Task: estimate the GFN1-xTB (tight binding) result for Al2PAs (R3m, No. 160).
Answer: total energy with respect to the P-4m2-ordered phase 2.414 meV/atom